Calculations on tetragonal Bi₂MgO₄ (bismuth magnesium oxide) [P4₂/mbc] with r2SCAN yield a frequency of the strongest IR mode of 484 cm⁻¹, an integrated intensity of the strongest infrared absorption band of 1491 km/mol, a total infrared intensity of 5090 km/mol and a max. polar LO freq. of 686 cm⁻¹.